{"formula": "WNbO4", "sg": "Pm", "xc": "PET-OMat-S (machine-learned potential)", "remark": "doubtful: it includes the strain energy of another functional's geometry", "formation energy referenced to the R3m phases of NbO2 and WO2 [meV/atom]": -44.95}